Computed values

With r²SCAN+D3(BJ)-ATM, we obtain for Ga(Cd) (site 5 of 7) in Cd7STe6 [R3m, no. 160] (1/21 substitution) (remark: doubtful) an energy of substitution of 1.02 eV.

Calculations on P(N) (site 4 of 4) in In2Ga3AlN6 [R3, no. 146] (1/12 substitution) with DFT (PBEsol) yield an energy of substitution of 1.41 eV.

With HSE06 hybrid DFT, we obtain for As substituting for O (site 1 of 2) in Cu4O3 [I41/amd] (1 in 12) (remark: doubtful: it includes the strain energy of another functional's geometry) an energy of substitution of 5.60 eV.

Calculations on S(N) in Fe6Ga2N [P4/mmm, no. 123] (1/4 substitution) with OFR2 (remark: doubtful: it includes the strain energy of another functional's geometry) yield an energy of substitution of 2.23 eV.

With HSE06 hybrid DFT, we obtain for Te(S) in alpha-YSF (1/8 substitution) an energy of substitution of 2.24 eV.

Calculations on Sc(Zr) in MgZrRhIn [F-43m, no. 216] (1/16 substitution) with SOGGA (remark: doubtful: it includes the strain energy of another functional's geometry) yield an energy of substitution of 0.17 eV.

Calculations on Au(Ag) in Ca4MgAg [P4/mmm, no. 123] (1/4 substitution) with HSE06 hybrid DFT yield an energy of substitution of -0.97 eV.

With r2SCAN meta-GGA, we obtain for Bi(Sb) (site 4 of 7) in In5Al3PSb7 [Pm, no. 6] (1/14 substitution) an energy of substitution of 0.48 eV.

Calculations on Sb(Sn) in cubic Nb3Sn (1/8 substitution) with r²SCAN+rVV10+SOC yield an energy of substitution of -0.51 eV.

Calculations on Mo(Nb) (3-fold site) in HfNb2WC3 [R3m, no. 160] (1/14 substitution) with MACE-MPA-0 (machine-learned potential) yield an energy of substitution of 0.68 eV.

With r²SCAN+D3(BJ)-ATM, we obtain for B(C) (next to 3 Ti and 3 V) in Ti4VAl2C3 [R-3m, no. 166] (1/12 substitution) an energy of substitution of 1.07 eV.

Calculations on Ag substituting for Rh in Y4RhAl [F-43m] (1 in 4) with DFT (PBEsol) yield an energy of substitution of 1.52 eV.